Computed values

Formula, Case, Functional, "Change in zero-point energy on adsorption, before reaction [eV]"
α-cristobalite SiO2(101) terminated by 4.9 non-geminal single silanol groups per nm², "reaction O-Sb(NMe2)2* + H2O → O-Sb(NMe2)(OH)* + HNMe2 (co-reactant's ligand exchange; following O-H* + Sb(NMe2)3 → O-Sb(NMe2)2* + HNMe2; the grafted Sb is bonded to one O of the surface), periodic surface cell, 1.63 nm²", r2SCAN+rVV10, 0.11